Calculated properties

FeSb3(PO4)6 in R3 was studied in r2SCAN+U, where its iron electric field gradient (V_zz) equals 0.24 ×10²¹ V/m² and its asymmetry parameter of the electric field gradient at Fe equals 0.00. K2Pb2Ti2O7 in P-3, no. 147 was studied in r2SCAN shifted to the HSE06 gap + SOC, where its threshold energy for direct absorption of 1 per micrometer equals 4.15 eV, its calculated absorption onset energy minus bandgap equals 0.17 eV, its threshold energy for direct absorption of 10 per micrometer equals 4.52 eV, its α at 589 nm (direct transitions only) equals 0.00 per μm and its ideal solar cell efficiency for a 0.5 μm thick absorber with direct absorption only equals 0.0 %. Within DFT (r2SCAN), the 99Ru Mössbauer spectrum of BaMoRuP2 in I-4m2 is found to have a Ru IS vs. Ru metal of -0.41 mm/s, an eQV_zz(Ru) of 0.58 mm/s, a ruthenium electric field gradient (V_zz) of 7.44 ×10²¹ V/m² and an asymmetry parameter of the electric field gradient at Ru of 0.00. Within DFT (r2SCAN), Sc4CoNi2Cu in R-3m, no. 166 is found to have an average QTAIM charge of Sc of 1.47 e, an average QTAIM charge of Co of -1.44 e, an average QTAIM charge of Ni of -1.57 e and an average QTAIM charge of Cu of -1.31 e. Within DFT (r2SCAN), SrPd2 in P6_3/mmc, no. 194 is found to have a palladium 4d occupation number per atom of 9.5 and a centroid of the occupied Pd 4d PDOS (E_F = 0) of -2.59 eV. Within r2SCAN+U, RbK2CoO4 in I-42m is found to have an in-plane electron effective mass m*_ab of 32 m₀ and an electron effective mass along [001] of 21 m₀. CsI2 in C2/m, no. 12 was studied in r2SCAN+rVV10, where its average QTAIM charge of Cs equals 0.83 e and its average QTAIM charge of I equals -0.41 e. Within DFT (r2SCAN), YMg11Pt in C2/m, no. 12 is found to have an average QTAIM charge of Y of 1.37 e, an average QTAIM charge of Mg of 0.85 e and an average QTAIM charge of Pt of -6.64 e. Within DFT (r2SCAN), SrMg6Ga2 in P4/mmm, no. 123 is found to have a bulk modulus K of 42 GPa. Sr2Ag3Zn5 in P-4m2, no. 115 was studied in DFT (r2SCAN), where its silver 4d occupation number per atom equals 9.9, its centroid of the occupied Ag 4d PDOS (E_F = 0) equals -5.05 eV, its zinc 3d occupation number per atom equals 10 and its centroid of the occupied Zn 3d PDOS (E_F = 0) equals -7.41 eV. Na3Ag3ZnF8 in R-3m, no. 166 was studied in DFT (r2SCAN), where its r²SCAN energy gap without spin-orbit interaction equals 2.27 eV. Y3Pd7Ag2 in R-3m, no. 166 was studied in DFT (r2SCAN), where its average QTAIM charge of Y equals 1.74 e, its average QTAIM charge of Pd equals -0.66 e and its average QTAIM charge of Ag equals -0.29 e.